Calculated properties

BaAl2TiO6 in R32 was studied in r²SCAN, where its electron effective mass equals 1.08 m_e.

Na6O2BrI in P4/mmm (+1% biaxial strain in the (100) plane) was studied in GW (G₀W₀@PBE), where its calculated E_g^dir equals 3.166 eV.

Within HSE06@PBE, a sheet of GaN is found to have a calculated E_g^dir of 3.726 eV.

Within r2SCAN+rVV10, Zr4WC5 in R-3m (remark: doubtful: it includes the strain energy of another functional's geometry) is found to have a formation energy per atom of -0.9 eV per atom.

Within optB88-vdW, InAlC in F-43m is found to have a formation energy per atom of 1.1 eV per atom.

ordered In0.75Ga0.25Se in P3m1 was studied in revPBE+D3(BJ) (remark: doubtful: it includes the strain energy of another functional's geometry), where its formation energy per atom equals -0.5 eV per atom.

Within PBE, CuPt-ordered GaP0.5As0.5 is found to have a harmonic mean of the directional hole effective masses of 0.117 m_e.

PbGeSTe in Pmmn was studied in PET-OMAD-S (machine-learned potential), where its atomic volume equals 26 Å^3/atom.

ordered Sn0.5Ge2.5N4 in R-3m (-1% axial strain in the [1-100] direction) was studied in PBEsol, where its harmonic mean of the directional hole effective masses equals 0.776 m_e.

Within PBEsol, HgPbSe2 in P3m1 is found to have a calculated E_g of 0.4 eV.

Within PET-OMAD-S (machine-learned potential), scandium oxysulphide (Sc2O2S) in P63/mmc (under uniaxial strain of +1.5% in the [1-100] direction, other dimensions fixed) is found to have an energy relative to the unstrained structure of 2.088 meV/atom and an applied uniaxial stress (σ > 0 for tension) of 3.306 GPa.

ordered KCl0.5I0.5 in R-3m was studied in r²SCAN, where its atomic volume equals 37 Å^3/atom.

zirconium silicon telluride (ZrSiTe) in P4/nmm was studied in revPBE (remark: doubtful), where its density of states N(E) averaged over approximately E_F ± 0.2 eV equals 0.090 states/eV per atom.

Within LDA, ordered Cs0.5Li0.5PbCl3 in P4/mmm is found to have a formation energy per atom of -1.5 eV per atom.

Within r²SCAN, an isolated sheet of iron monoselenide (FeSe) (remark: doubtful) is found to have a density of states N(E) averaged over approximately E_F ± 0.2 eV of 0.675 states/eV per atom.

Na2AuClBr2 in P3m1 was studied in PET-MAD-S 1.6 (machine-learned potential), where its atomic volume equals 25 Å^3/atom.

Experimentally, ZnTe (F-43m) has a Debye temperature of 223 K. Within PET-MAD-S 1.6 (machine-learned potential), NaCl-type zinc telluride is found to have a Debye temperature (elastic) of 249.3 K.

CdCo2O3 in P21/m was studied in r²SCAN, where its total magnetic moment per atom equals 0.0 Bohr magnetons per atom.

TaSiC2 in P3m1 was studied in AM05, where its density of states N(E) averaged over approximately E_F ± 0.4 eV equals 0.313 states/eV per atom.

TiMoRu2 in P4/mmm was studied in PBE, where its density of states N(E) averaged over approximately E_F ± 0.2 eV equals 0.750 states/eV per atom and its avg. Fermi velocity v_F equals 4.377 10⁵ m/s.

Within PBE, BiTaS4 in Cmmm is found to have a mass per unit volume of 5.747 g/cm³, a nearest-neighbor distance averaged over all atoms of 2.497 Å, an a of 8.864 Å, a b-axis length of 9.034 Å, a lattice parameter c of 3.740 Å and a d_avg (S site to first-shell neighbours) of 2.461 Å.

Within PBEsol, ordered HfGe0.5Si0.5O4 in I-4 (+3% axial strain in the [100] direction) is found to have a harmonic mean of the directional hole effective masses of 1.299 m_e, an energy relative to the unstrained structure of 8.360 meV/atom and an applied uniaxial stress (σ > 0 for tension) of 9.210 GPa.

CuCo2CrO4 in C2/m (-1% (001) biaxial strain) was studied in PBEsol, where its atomic volume equals 10 Å^3/atom.

CoRu3Si4 in Pm (P = 8 GPa) was studied in r²SCAN, where its density of states N(E) averaged over approximately E_F ± 0.2 eV equals 0.520 states/eV per atom, its spin polarization near the Fermi level equals -18.91 % and its maximum local spin moment equals 0.831 μB.